When tetragonal ordered Mg0.5Hg0.5SiP2 (space group I-4, #82) is calculated with LDA, the mean atomic volume is 20.5 A^3/atom.
We ran HSE06 on monoclinic Li2BiAsO6 (space group C2, #5) and found that its mean atomic volume is 11.3 A^3/atom.
We ran vdW-DF3-opt2 on trigonal ZrCo2P2 (space group P-3m1, #164) and found that its mean atomic volume is 13.8 A^3/atom.
When cubic Ti2MoPd (space group Fm-3m, #225) is calculated with LDA, the mean atomic volume is 14.6 A^3/atom.